DFT results

Crystal, Case, Method, Remark, Result
clean (110)-oriented NiAl surface, "surface Al atom (bonded to 6 Ni and 4 Al, and to O of the adsorbate; 0.1 Å above the adsorbate-free surface's top heavy atom; one of 2 alike) beside intact adsorbed Cr(CO)6, adsorbate coverage of 1.08 per nm²", RPBE ΔSCF on r2SCAN+rVV10 geometries, "its lab check passed, but had no case like this; at best metastable, as a reacted form is lower", binding energy offset of the aluminum 2p3/2 photoemission peak from the substrate's own peak 0.56 eV
amorphous Al2O3 with 7.2 F per nm², "surface Al atom (bonded to F and 3 O, and to 2 F of the adsorbate; 3.4 Å below the adsorbate-free surface's top heavy atom) beside intact adsorbed WF6, coverage 0.90 per nm²", r2SCAN ΔSCF on r2SCAN+rVV10 geometries, "its lab check passed, but had no case like this; one small patch, and a learned potential made the glass; the surface is metastable, as it has a lower form; a bond of the surface opens", "binding energy offset of the aluminum 2p3/2 photoemission peak from the substrate's own peak 0.36 eV; initial-state component of the Al 2p3/2 binding energy shift with respect to the substrate line 0.22 eV; Al 2p3/2 XPS shift due to final-state effects, measured from the substrate's own peak 0.14 eV"